Computed values

At the MS0 level, a neutral sulfur-on-selenium antisite defect in ordered ScSe0.25S0.75 (Cmmm, #65) (32-atom cell, from the pure elements) (remark: doubtful: it includes the strain energy of another functional's geometry) shows an E_f of -0.59 eV. At the DFT-r2SCAN level, a neutral vacancy on the phosphorus sublattice (site 1 of 4) in Ga6P4AsSb (P3m1, #156) (36-atom cell, from the pure elements) shows an E_f of 3.61 eV. According to PET-OMat-S (machine-learned potential), a neutral Ta vacancy (next to 2 Pd and 12 Ta) in Ta3Pd2 (I4/mmm) (25-atom cell, Pd-rich) has an E_f of 2.56 eV. At the SevenNet-l3i5 (machine-learned potential) level, a neutral Ba vacancy (site 1 of 2) in Ba3Sc2NbO9 (P-3m1) (30-atom cell, from the pure elements) shows an E_f of 8.45 eV.